DFT results

Compound & Symmetry & Functional & Remark & Enthalpy of formation [eV atom⁻¹] \\
\hline
orthorhombic TaVNi$_{6}$ & #65 & AM05 & doubtful: it includes the strain energy of another functional's geometry & -0.31 \\
cubic K$_{2}$NaSb & #216 & WC & - & -0.41 \\
BiSeCl & P3m1 & PBEsol+D3 & doubtful: it relaxed to a cell whose proportions differ from the given one's by over 8% & -0.76 \\
tetragonal Nb$_{8}$Pd & #139 & DFT-r2SCAN & - & -0.10 \\
RuNi2Al3 & P4/mmm & AM05 & - & -0.68 \\
tetragonal YAgCu & #107 & PET-OMAD-S (machine-learned potential) & - & -0.22 \\
rhombohedral Nb$_{2}$V$_{3}$Ni & #166 & RPA@r²SCAN & - & -0.09 \\
monoclinic WRuN & #10 & PET-OMAD-S (machine-learned potential) & - & -0.10 \\
tetragonal Ti$_{2}$VCu & #131 & DFT-r2SCAN & - & -0.02 \\
monoclinic Mg$_{2}$PbSeS$_{2}$ & #12 & DFT-HSE06 & - & -1.15 \\
rhombohedral CsAcTeSe & #160 & DFT (LDA) & doubtful: it includes the strain energy of another functional's geometry & -1.60 \\
tetragonal TaAu$_{6}$Al & #123 & PET-OMat-S (machine-learned potential) & - & -0.02 \\